{"compound": "RuLaBa2O6", "space_group": "#148", "method": "PBEsol+DMFT", "remark": "not the ground state", "largest lasting moment of a d shell in the paramagnet [μB]": 2.404, "largest instantaneous moment of a d shell [μB]": 2.715}